Calculations on Ta<sub>3</sub>Co<sub>4</sub>Rh in Cmmm with r2SCAN meta-GGA (remark: doubtful: the cell and its end members may not have kept one structure) yield a mixing enthalpy with respect to Cmmm Ta<sub>3</sub>Rh<sub>5</sub> and Cmmm Ta<sub>3</sub>Co<sub>5</sub> of 8.701 meV atom⁻¹.